Q: What does HSE06 give for Ta₃MoN₄ (space group P6̄m2, No. 187)?
A: The density of states N(E) averaged over approximately EF ± 0.2 eV is 0.307 states/eV per atom, the G_VRH is 234.7 GPa, the polycrystalline Young's modulus (Hill) is 582.4 GPa, the single-crystal elastic constant C11 is 673.3 GPa, the single-crystal elastic constant C12 is 230.6 GPa and the single-crystal elastic constant C13 is 175.7 GPa.

Task: estimate the MS0 result for MnP-type VS (applied [001]–[100] shear of +2.25%).
Answer: density of states N(E) averaged over approximately EF ± 0.2 eV 0.806 states/eV per atom, ΔE vs. the undeformed cell 2.571 meV/atom and shearing stress 2.677 GPa

Q: What does SCAN give for 1T-PdSe₂ (+1% [0001] uniaxial strain)?
A: The density of states N(E) averaged over approximately EF ± 0.2 eV is 0.358 states/eV per atom and the average electron speed at the Fermi level is 4.846 10⁵ m/s.

Q: What does r2SCAN give for Pd2Te (space group P63/mmc)?
A: The density of states N(E) averaged over approximately EF ± 0.2 eV is 0.592 states/eV per atom.

Task: estimate the PBEsol result for ZrWGe (space group P6̄2m, No. 189).
Answer: density of states N(E) averaged over approximately EF ± 0.2 eV 1.047 states/eV per atom, G_VRH 82.81 GPa, polycrystalline Young's modulus (Hill) 217.2 GPa, single-crystal elastic constant C11 298.6 GPa, single-crystal elastic constant C12 147.8 GPa and single-crystal elastic constant C13 152.0 GPa

Task: estimate the HSE06 result for Co₂Fe₃ (space group C2/m, No. 12) (-2.4% biaxial strain parallel to (001)).
Answer: density of states N(E) averaged over approximately EF ± 0.2 eV 0.277 states/eV per atom, spin polarization P close to the Fermi level -21.45 %, maximum spin magnetic moment on a single atom 3.195 μ_B, ΔE vs. the undeformed cell 4.925 meV/atom and average in-plane stress (tensile positive) -5.142 GPa

Q: What does LDA give for TaNi2As2 (space group P-3m1)?
A: The density of states N(E) averaged over approximately EF ± 0.2 eV is 0.455 states/eV per atom.

Q: What does PBEsol give for CoAuSn (space group I4/mmm, No. 139)?
A: The density of states N(E) averaged over approximately EF ± 0.2 eV is 0.828 states/eV per atom, the G_VRH is 31.08 GPa, the polycrystalline Young's modulus (Hill) is 86.72 GPa, the single-crystal elastic constant C11 is 196.2 GPa, the single-crystal elastic constant C12 is 103.3 GPa and the single-crystal elastic constant C13 is 100.7 GPa.

Task: estimate the LDA result for HfW2VC4 (space group P4/mmm) (on the lattice of HfTa2VC4).
Answer: density of states N(E) averaged over approximately EF ± 0.2 eV 0.485 states/eV per atom

Task: estimate the PBEsol result for Cu2SnGeP4 (space group I-4).
Answer: density of states N(E) averaged over approximately EF ± 0.2 eV 0.479 states/eV per atom, G_VRH 19.92 GPa, polycrystalline Young's modulus (Hill) 55.55 GPa, single-crystal elastic constant C11 97.68 GPa, single-crystal elastic constant C12 86.55 GPa and single-crystal elastic constant C13 76.97 GPa

Task: estimate the TM result for HfNiZn₂ (space group F4̄3m, No. 216) (cell parameters taken from HfPdZn₂).
Answer: density of states N(E) averaged over approximately EF ± 0.2 eV 0.479 states/eV per atom, average electron speed at the Fermi level 3.884 10⁵ m/s and maximum spin magnetic moment on a single atom 0.000 μ_B

Q: What does HSE06 give for In₄N₃As (space group Pm, No. 6) (cell parameters taken from In₄N₃P)?
A: The density of states N(E) averaged over approximately EF ± 0.2 eV is 0.055 states/eV per atom.

Q: What does LDA give for CsKIn₂Pb₂ (space group P4mm, No. 99) (applied [100]–[001] shear of +3.38%) (remark: doubtful)?
A: The density of states N(E) averaged over approximately EF ± 0.2 eV is 0.173 states/eV per atom.

Task: estimate the PBEsol result for Ru₂AlP (space group P4/mmm, No. 123).
Answer: density of states N(E) averaged over approximately EF ± 0.2 eV 0.163 states/eV per atom, average electron speed at the Fermi level 7.789 10⁵ m/s, G_VRH 116.2 GPa, polycrystalline Young's modulus (Hill) 301.8 GPa, single-crystal elastic constant C11 511.6 GPa and single-crystal elastic constant C12 120.9 GPa

Q: What does BEEF-vdW give for TaMn₃Ge₂C₂ (space group P3m1, No. 156)?
A: The density of states N(E) averaged over approximately EF ± 0.2 eV is 0.481 states/eV per atom, the spin polarization P close to the Fermi level is -18.72 % and the maximum spin magnetic moment on a single atom is 2.119 μ_B.

Q: What does r²SCAN+rVV10 give for D022 VAl3 (space group I4/mmm) (+6.75% shear strain between [100] and [001])?
A: The density of states N(E) averaged over approximately EF ± 0.2 eV is 0.216 states/eV per atom and the average electron speed at the Fermi level is 2.044 10⁵ m/s.

Task: estimate the LDA result for Hf₂TiAg (space group P4/mmm, No. 123).
Answer: density of states N(E) averaged over approximately EF ± 0.2 eV 0.818 states/eV per atom and average electron speed at the Fermi level 2.808 10⁵ m/s

Task: estimate the r2SCAN result for WNi4 (space group I4/m) (-1.2% uniaxial strain along [110]).
Answer: density of states N(E) averaged over approximately EF ± 0.2 eV 0.884 states/eV per atom, ΔE vs. the undeformed cell 1.272 meV/atom and applied uniaxial stress (σ > 0 for tension) -2.845 GPa

Q: What does MS-PBEl give for AgLiCdO₂ (space group P3m1, No. 156)?
A: The density of states N(E) averaged over approximately EF ± 0.2 eV is 0.469 states/eV per atom.

Task: estimate the optB86b-vdW result for Hf₃TaN₃ (space group R3m, No. 160) (cell parameters taken from Hf₃ZrN₃).
Answer: density of states N(E) averaged over approximately EF ± 0.2 eV 0.458 states/eV per atom

Q: What does AM05 give for VCrPt₄ (space group Pmmm, No. 47) (-1.5% [010] uniaxial strain)?
A: The density of states N(E) averaged over approximately EF ± 0.2 eV is 0.872 states/eV per atom, the spin polarization P close to the Fermi level is 18.07 % and the maximum spin magnetic moment on a single atom is 1.645 μ_B.

Q: What does r2SCAN give for SrFeIrSe₆ (space group P312, No. 149)?
A: The density of states N(E) averaged over approximately EF ± 0.2 eV is 0.373 states/eV per atom, the spin polarization P close to the Fermi level is -51.07 % and the maximum spin magnetic moment on a single atom is 3.106 μ_B.

Q: What does rev-vdW-DF2 give for Ti2Mo2GeSi (space group P4mm)?
A: The density of states N(E) averaged over approximately EF ± 0.2 eV is 0.670 states/eV per atom.

Task: estimate the rSCAN result for Cu3Al5 (space group P-6m2).
Answer: density of states N(E) averaged over approximately EF ± 0.2 eV 0.248 states/eV per atom